Calculated properties

formula	symmetry	method	remark	ΔH_mix relative to Mg₃ZnO₄ (Pmmm) and Cu₃ZnO₄ (Pmmm) [meV atom⁻¹]
MgCu2ZnO4	Pmmm	DFT-LDA	doubtful: the cell and its end members may not have kept one structure	-27.23